Calculated properties

GW (G₀W₀@r²SCAN) predicts that GeSiCSn (No. 24) has a calculated band gap of 0.86 eV.

SCAN+rVV10 predicts that CaLaAuCu (F-43m) has a density of states within about 0.2 eV of the Fermi level of 0.647 states/eV per atom and a mean Fermi velocity of 5.105 10⁵ m/s.

PBEsol gives ReCo3 (No. 194) (with the lattice vectors of ReIr3) an elastic constant C33 of 206.3 GPa, an elastic constant C44 of 61.34 GPa, a largest spin moment on one atom of 0.828 μB, a Poisson's ratio (Hill average) of -0.044, a longitudinal speed of sound in a polycrystal of 3.316 km/s and a transverse speed of sound in a polycrystal of 2.394 km/s.

MACE-MPA-0 (machine-learned potential) gives Sr2BiSbO2S3 (P-1) (P-1 order with 60% unlike pairs) an energy of formation of -1.61 eV per atom.